DFT results

## OsO4 + HF → OsO3(OH)F (addition, gas phase)
ωB97X-D3(BJ) results
Hirshfeld charge on the Os in the product: 0.96 e